Computed values

wurtzite GaN, Be–F complex (Be_Ga–F_i), q = 0 | DFT-r2SCAN (remark: such values missed their lab check) | initial-state N 1s core-level shift ΔEB with respect to the perfect crystal for the atom at 1.9 Å from the defect centre -0.56 eV | N 1s binding-energy shift from the defect-free crystal in the initial-state approximation (average of 2 atoms 2.1 Å from the defect center) -0.42 eV | initial-state N 1s core-level shift ΔEB with respect to the perfect crystal for the atom at 2.2 Å from the defect centre 2.17 eV | initial-state N 1s core-level shift ΔEB with respect to the perfect crystal for the atom at 3.0 Å from the defect centre 0.10 eV | initial-state N 1s core-level shift ΔEB with respect to the perfect crystal for the atom at 3.4 Å from the defect centre 0.12 eV
the aqueous cleavage of the Si-N bond of SiH(OH)2-NHSiH3 (a cluster model of silicon nitride) by HF with H3PO4, 3 further explicit waters, etchant at 1 mol/L, its parts already together, associative path | LC-ωPBE-D3(BJ)/SMD//B3LYP-D4 (remark: this method missed its lab check; no saddle was found, so a constrained structure stands in for it) | ΔG of TS2 vs. separated reactants (Si–N cleavage, 25 °C) -8.8 kJ mol⁻¹
Al1 Os1 (No. 221), vacancy-mediated Sc diffusion, starting from an Sc_Os–V_Os pair, whose minimum-energy arrangement puts Sc on the Al sublattice | DFT-r2SCAN (remark: not checked against measurements; an upper bound; activation energies built on it missed their lab check) | 3D migration barrier 2.87 eV | E_saddle,max (solute hops) − E_min (solute–vacancy pair) 1.68 eV
SiH3N(CH3)2* dissociation to SiH2N(CH3)2* + H* on the (10-12) face of Si-terminated NbSi2 carrying 7.8 CH3 per nm², surface cell area 1.53 nm² | RPBE//rev-vdW-DF2 (remark: the surface itself rearranges; may include a further rebuilding of the surface; getting through the layer probably has a higher barrier) | activation energy from the adsorbed reactant 1.34 eV | transition-state energy relative to the gas-phase reactant 1.43 eV
hydroxyl-covered monoclinic HfO2(-111) with OH densities of 2.3 nm⁻² (terminal) and 2.3 nm⁻² (bridging), O atom (bonded to C) of intact adsorbed RuCpEt(CO)2, adsorbed at an areal density of 0.76/nm² | r²SCAN ΔSCF on r²SCAN+rVV10 geometries (remark: not checked against measurements) | core-level O 1s binding-energy shift (relative to O bonded to C in gaseous RuCpEt(CO)2) 0.03 eV | initial-state part of the O 1s shift (relative to O bonded to C in gaseous RuCpEt(CO)2) 0.88 eV | final-state (screening) part of the O 1s shift (relative to O bonded to C in gaseous RuCpEt(CO)2) -0.85 eV
a CuInP2S6-type monolayer of AgSbP2S6, relaxed from a polar start | r²SCAN+rVV10 (remark: it has no polar well) | lattice constant a 6.310 Å
gaseous Y(NHMe)3, name: tris(methylamido)yttrium | ωB97M-V//ωB97X-D3(BJ) | energy of the optimised cation relative to the vertically ionised molecule -0.58 eV
amorphous InGaZnO_x (In/Ga/Zn molar ratio 4/1/1), O atom (bonded to 3 In and 1 Ga; 3.80 Å from the defect) at interstitial H (charge +1; as a hydroxyl; nearest metals In at 2.7 Å, Zn at 2.7 Å, Zn at 2.8 Å, In at 2.8 Å and In at 2.9 Å) | LAK on r²SCAN geometries (remark: such values missed their lab check; a learned potential made the glass) | nuclear quadrupole coupling constant C_Q of ¹⁷O -2.84 MHz
the first transition state in the aqueous cleavage of the Si-Ge bond of Si(GeH3)(OH)2-GeH3 (a cluster model of SiGe) by OH⁻, 6 further explicit waters, etchant at 1 mol/L, associative path; at this point: Si-O forms and H transfer | B3LYP-D4/C-PCM | d(Si–Ge) for the bond to the leaving group 2.393 Å | imaginary frequency magnitude 298 cm^-1 | interatomic distance r(Si-O) for the developing bond 2.743 Å | angle between the forming bond and the leaving-group bond 74 degrees
a free-standing (110) film of 6 cation layers cut from rutile (P42/mnm) TiO2, 2×1 cell, bare, doped with 1 Zr for Ti per 38 Å² cell, dopants in the middle layers | r²SCAN+rVV10 (remark: not checked against measurements; the k-mesh can miss a band edge) | ionisation potential referenced to the higher of the two faces' vacuum levels 7.72 eV | IE (lower-E_vac face) 7.51 eV | χ (face with higher E_vac) 5.45 eV | electron affinity of the surface with the lower vacuum level 5.23 eV | computed band gap (counting any surface states) 2.28 eV
vacant O site near the junction of Al2O3 with the (001) surface of Ge, amorphous Al2O3 side, 0.4 Å from Ge/Al2O3 interface 1 at the upper Ge(001) face, site with 1 Al and 2 Ge as bonded neighbors | DFT-HSE06 (remark: one site in one model; one charge is only metastable; includes a wider rearrangement of the stack; the carrier is trapped on other atoms nearby; its rebonding leaves an atom further out short of a bond; not converged with the cell's size; this method missed its lab check; includes rebonding) | ΔQ = (Σ mi ΔR_i²)^½ between charge states 0 and -2 24.1 amu^½ Å
clean Cu(111), one impact of a neutral 25 eV F atom, perpendicular impact on a slab at 0 K, lateral offsets of 0.71 and 1.90 Å from two uppermost Cu atoms, depth positive below the highest host atom and negative above | r²SCAN molecular dynamics (remark: one trajectory, not a mean) | depth coordinate of the projectile at time 0.5 fs -2.76 Å | depth coordinate of the projectile at time 4.3 fs -2.13 Å | depth coordinate of the projectile at time 8 fs -1.50 Å | depth coordinate of the projectile at time 12.1 fs -0.89 Å | depth coordinate of the projectile at time 12.8 fs -0.81 Å | depth coordinate of the projectile at time 17.7 fs -0.57 Å